Calculated properties

ωB97M(2)//PBE0-D3(BJ) run on gas-phase reaction Ge2H6 + HF → GeH3F + GeH4 (remark: not checked against measurements; the barrier from the reactants' complex may be much higher) finished: ΔH‡ (298 K), one step, relative to separated reactants = 185.2 kJ mol⁻¹
PBE0-D3(BJ)//ωB97X-D3(BJ) run on AlH(CH₃)₂ + HCl → AlH(CH₃)Cl + CH₄ (gas-phase protonolysis) (remark: the same calculation in ωB97M-V missed its lab check on activation energies) finished: enthalpic barrier at 298 K from infinitely separated reactants along the singlet reaction path = -15.4 kJ mol⁻¹
ωB97M(2)//PBE0-D3(BJ) run on gas-phase reaction SiH2Me2 → SiMe2 + H2 (remark: the same calculation in ωB97M-V missed its lab check) finished: enthalpy of activation, ΔH‡, at T = 298 K for one step = 282.0 kJ mol⁻¹
r2SCAN-D4//PBE0-D3(BJ) run on gas-phase reaction Pd(Me-amd)2 + H2O → Pd(OH)(Me-amd) + HMe-amd, Me-amd: N,N'-dimethylacetamidinato (remark: not checked against measurements; the saddle lies below the separated products; the barrier from the reactants' complex may be much higher) finished: ΔH‡ (298 K), one step, relative to separated reactants = 28.8 kJ mol⁻¹